DFT results

* magnesia, isolated sheet: DFT-PBEsol electron affinity 1.97 eV